At the r2SCAN molecular dynamics level, the recoil ejection of OSiF2(OH) from the surface of reconstructed amorphous SiO2 surface with free OH, with 5.5 HF/nm² added (1.45 nm² cell, 0 K, one simulation of a 14.4 eV kick along the outward normal to the whole OSiF2(OH) unit, which is anchored by 1 O-Si bond and whose O sits 2.54 Å below the top atom) (remark: a learned potential made the glass) shows an out-of-plane translational kinetic energy of the OSiF2(OH) group at time 10.3 fs of 12.23 eV, an out-of-plane translational kinetic energy of the OSiF2(OH) group at time 20.8 fs of 9.51 eV, an out-of-plane translational kinetic energy of the OSiF2(OH) group at time 34.3 fs of 6.46 eV, an out-of-plane translational kinetic energy of the OSiF2(OH) group at time 49.3 fs of 3.76 eV, an out-of-plane translational kinetic energy of the OSiF2(OH) group at time 71.8 fs of 1.70 eV and an out-of-plane translational kinetic energy of the OSiF2(OH) group at time 101.8 fs of 1.34 eV.